[r2SCAN+rVV10] EuLu2Po4 [P2/m]: on-site magnetic moment m_Eu = 6.91 μ_B
[r²SCAN] Cr4SbSe8 [R-3m]: on-site magnetic moment m_Sb = 0.04 μ_B
[r2SCAN+rVV10] Y6VBi2 [P-62m]: on-site magnetic moment m_V = 2.66 μ_B
[r²SCAN] SrCrCuAs2 [I-4m2]: on-site magnetic moment m_Cr = 3.05 μ_B, on-site magnetic moment m_Cu = -0.06 μ_B, on-site magnetic moment m_As = -0.14 μ_B
[r²SCAN] La2TiRh4Sb3 [P-4m2]: on-site magnetic moment m_La = 0.08 μ_B, on-site magnetic moment m_Ti = 0.72 μ_B
[r2SCAN+rVV10] RbPuH2Cl8 [P-1]: on-site magnetic moment m_Pu = 3.15 μ_B
[r2SCAN+rVV10] CsNa2PuCl6 [R3]: on-site magnetic moment m_Pu = 4.71 μ_B
[r²SCAN] HfFeCo4 [F-43m]: on-site magnetic moment m_Hf = -0.35 μ_B, on-site magnetic moment m_Fe = 3.12 μ_B, on-site magnetic moment m_Co = 1.72 μ_B
[r2SCAN+U] Li2CePuF8 [I-4]: on-site magnetic moment m_Ce = 0.95 μ_B, on-site magnetic moment m_Pu = 4.46 μ_B
[r2SCAN+U+rVV10] Rb2NaCu2Cl6 [C2/m]: on-site magnetic moment m_Cu = 0.30 μ_B
[r2SCAN+rVV10] Cs2CuBr3Cl [Immm]: on-site magnetic moment m_Cu = 0.53 μ_B, on-site magnetic moment m_Cl = 0.10 μ_B
[r²SCAN] Co8Ni [I4/mmm]: on-site magnetic moment m_Ni = 0.77 μ_B